- NiCu$_{2}$In$_{3}$ in P3m1: SevenNet-l3i5 (machine-learned potential) ΔH$_{f}$ 0.17 eV per atom
- C12H11Cl3CoN6 in P-1, at 1 GPa: r2SCAN+D3(BJ) (remark: without LO-TO splitting) maximum zone-center phonon frequency (no LO-TO splitting) 3409 cm^-1